Compound  Space group  Method  Result
Mo2STe3  Pmn2_1  r²SCAN+rVV10  G_Hill 30.21 GPa; VRH-averaged elastic modulus E 72.83 GPa; ν (Hill average) 0.205
BaO3Pd  P6_3mc  r2SCAN meta-GGA  G_Hill 26.66 GPa; VRH-averaged elastic modulus E 70.92 GPa; elastic tensor component C11 124.2 GPa; elastic tensor component C12 43.36 GPa; elastic tensor component C13 25.71 GPa; elastic tensor component C33 194.9 GPa
SSe3Zr2  Pmn2_1  PET-OMAD-S+D3(BJ) (machine-learned potential)  G_Hill 25.79 GPa; VRH-averaged elastic modulus E 64.19 GPa; ν (Hill average) 0.244
fergusonite NbO4Y  -  r2SCAN meta-GGA  G_Hill 65.04 GPa; VRH-averaged elastic modulus E 170.8 GPa; ν (Hill average) 0.313; longitudinal sound velocity v_l (polycrystalline) 6.577 km/s; polycrystalline transverse sound velocity 3.431 km/s; θ_D from elastic constants 494.9 K
TiTa2Ru6Al3  P-3m1  PET-OMat-S (machine-learned potential)  G_Hill 107.4 GPa; VRH-averaged elastic modulus E 277.5 GPa; elastic tensor component C11 364.8 GPa; elastic tensor component C12 150.2 GPa; elastic tensor component C13 150.4 GPa; elastic tensor component C33 365.2 GPa
Sc3SeSi  P2_1/m  PET-MAD-S 1.6 (machine-learned potential)  G_Hill 44.41 GPa; VRH-averaged elastic modulus E 110.4 GPa; ν (Hill average) 0.243; longitudinal sound velocity v_l (polycrystalline) 5.977 km/s; polycrystalline transverse sound velocity 3.482 km/s; θ_D from elastic constants 410.8 K
CuLa2Mg4Pt  Amm2  PET-OMat-S (machine-learned potential)  G_Hill 25.04 GPa; VRH-averaged elastic modulus E 64.85 GPa; ν (Hill average) 0.295; longitudinal sound velocity v_l (polycrystalline) 3.922 km/s; polycrystalline transverse sound velocity 2.116 km/s; θ_D from elastic constants 245.4 K
Ag6Au2Li3  C2/m  PET-OMAD-S (machine-learned potential)  G_Hill 32.48 GPa; VRH-averaged elastic modulus E 86.46 GPa; maximum zone-centre phonon frequency ω_max of the modelled cell 337.9 cm^-1; ΔE_mix vs. C2/m Li3Au8 and C2/m Li3Ag8 -18.52 meV/atom; ν (Hill average) 0.331; longitudinal sound velocity v_l (polycrystalline) 3.576 km/s
Al3B2P5  Imm2  r2SCAN meta-GGA  G_Hill 74.03 GPa; VRH-averaged elastic modulus E 180.8 GPa; ν (Hill average) 0.221; H_V (empirical estimate) 11.18 GPa; longitudinal sound velocity v_l (polycrystalline) 8.972 km/s; polycrystalline transverse sound velocity 5.368 km/s
As3Be2PPbSn  P1  MACE-MPA-0 (machine-learned potential)  G_Hill 31.41 GPa; VRH-averaged elastic modulus E 81.62 GPa; maximum zone-centre phonon frequency ω_max of the modelled cell 549.1 cm^-1; ν (Hill average) 0.299; longitudinal sound velocity v_l (polycrystalline) 4.446 km/s; polycrystalline transverse sound velocity 2.379 km/s
SnTiZr  P4/nmm  PET-OMAD-S (machine-learned potential)  G_Hill 31.36 GPa; VRH-averaged elastic modulus E 85.58 GPa; elastic tensor component C11 113.4 GPa; elastic tensor component C12 105.3 GPa; elastic tensor component C13 83.05 GPa; elastic tensor component C33 189.9 GPa
AgAuCuSn  P3m1  PET-OMat-S (machine-learned potential)  G_Hill 10.63 GPa; VRH-averaged elastic modulus E 30.53 GPa; elastic tensor component C11 84.67 GPa; elastic tensor component C12 80.97 GPa; elastic tensor component C13 63.94 GPa; elastic tensor component C33 141.2 GPa